First-principles data

- GaAl2B3As6 in Cm: rev-vdW-DF2 (remark: doubtful: it includes the strain energy of another functional's geometry) energy of mixing from GaAl5As6 and GaB5As6 in the Cm structure 101.2 meV/atom